Q: What does DFT (r2SCAN) give for monoclinic ordered Mg<sub>0.5</sub>Zn<sub>0.5</sub>O [C2/m] ([010] axis strained uniaxially by +2%)?
A: The first-shell Zn bond distance (max.) is 2.158 Å and the average lateral strain is -0.479 %.